Computed values

MgZnSi2O6 (R3), -3.6% uniaxial deformation along [11-20] by PBEsol → lattice constant c 13.79 Å, density 4.575 g/cm³, mean distance to the nearest neighbour 1.799 Å, shortest distance from Mg to its first shell of neighbours 1.975 Å, longest distance from Mg to its first shell of neighbours 2.232 Å, mean transverse strain 1.030 %
InGaPAs (R3m), +0.75% uniaxial strain along [11-20] by PBE → lattice constant c 20.25 Å, density 4.786 g/cm³, mean distance to the nearest neighbour 2.461 Å, shortest distance from In to its first shell of neighbours 2.556 Å, longest distance from In to its first shell of neighbours 2.672 Å, mean transverse strain -0.183 %
Pb2ZrTiO6 (R3m) by PBEsol (remark: doubtful) → lattice constant c 14.17 Å, mean distance from the Zr site to its 6 nearest neighbours 2.099 Å
AgCuAl2S4 (I-4) by PBE (remark: doubtful) → lattice constant c 10.59 Å
Cd3MgZn2O6 (P31m), +0.5% uniaxial deformation along [11-20] by r2SCAN → lattice constant c 5.618 Å, density 5.832 g/cm³, mean distance to the nearest neighbour 2.018 Å, shortest distance from O to its first shell of neighbours 1.939 Å, longest distance from O to its first shell of neighbours 2.200 Å, mean transverse strain -0.179 %
GeSiO4 (P-42_1m), biaxially strained by -1.2% in the (100) plane by PBEsol → lattice constant c 5.529 Å, density 5.299 g/cm³, mean distance to the nearest neighbour 1.790 Å, shortest distance from Si to its first shell of neighbours 1.773 Å, longest distance from Si to its first shell of neighbours 1.845 Å, strain normal to the (100) plane 1.318 %
Ga3Al3As5Sb (P3m1), +1.5% biaxial strain in the (10-10) plane by PBE → lattice constant c 20.50 Å, density 4.309 g/cm³, mean distance to the nearest neighbour 2.520 Å, shortest distance from Ga to its first shell of neighbours 2.517 Å, longest distance from Ga to its first shell of neighbours 2.709 Å, strain normal to the (10-10) plane -0.876 %
Re2Cr (P-3m1), -1.2% biaxial strain in the (10-10) plane by PBE → lattice constant c 6.482 Å, density 16.89 g/cm³, mean distance to the nearest neighbour 2.623 Å, shortest distance from Cr to its first shell of neighbours 2.623 Å, longest distance from Cr to its first shell of neighbours 2.743 Å, strain normal to the (10-10) plane 1.118 %
tetragonal Pt2Si, +3.6% uniaxial deformation along [100] by PBEsol → lattice constant c 5.904 Å, density 15.01 g/cm³, mean distance to the nearest neighbour 2.437 Å, shortest distance from Pt to its first shell of neighbours 2.437 Å, longest distance from Pt to its first shell of neighbours 2.991 Å, mean transverse strain -1.349 %; vs lab value: unstrained Pt2Si (I4/mmm): density 16.268 g/cm³ (X-ray); unstrained Pt2Si (ZrH2 type, I4/mmm): a = 3.93, c = 5.92 Å
Ti2InN MAX phase, -1.5% uniaxial deformation along [11-20] by r2SCAN → lattice constant c 14.11 Å, density 6.549 g/cm³, mean distance to the nearest neighbour 2.311 Å, shortest distance from Ti to its first shell of neighbours 2.089 Å, longest distance from Ti to its first shell of neighbours 2.105 Å, mean transverse strain 0.347 %; vs lab value: unstrained Ti2InN (P63/mmc): density 6.54 g/cm³ (theoretical density from lattice parameters); unstrained Ti2InN (hexagonal, P63/mmc): a = 3.07, c = 13.97 Å
CsPbCl2Br (P4/mmm), -1% uniaxial strain along [100] by PBEsol → lattice constant c 5.909 Å, density 4.410 g/cm³, mean distance to the nearest neighbour 3.057 Å, shortest distance from Br to its first shell of neighbours 2.954 Å, longest distance from Br to its first shell of neighbours 2.954 Å, mean transverse strain 0.125 %
MgZnO2 (R3m), biaxially strained by +1% in the (10-10) plane by PBE → lattice constant c 16.07 Å, density 4.072 g/cm³, mean distance to the nearest neighbour 1.998 Å, shortest distance from Mg to its first shell of neighbours 1.989 Å, longest distance from Mg to its first shell of neighbours 2.003 Å, strain normal to the (10-10) plane -0.960 %